Sb(As) in zinc blende aluminium arsenide in F-43m was studied in DD-RSH-CAM (remark: this charge state isn't settled), where its distance from the Sb atom to its nearest neighbour, Al (charge +1) equals 2.60 Å and its displacement of the Sb atom from the lattice site (charge +1) equals 0.03 Å.